Simulation summary

We ran r2SCAN on the Σ5 (210)[001] symmetric tilt grain boundary in fcc Ir (pulled along its normal at 0 K with the lateral lattice held, 30-site bicrystal 3.9 Å across at its narrowest with boundaries 13 Å apart, 450 eV cutoff, strain counted from the clean bicrystal's length) (remark: not fully relaxed) and found that its radius of the largest void, to the nearest nucleus (at 9% strain) is 2.6 Å and its largest lateral slip between neighbouring atoms (at 9% strain) is 1.9 Å.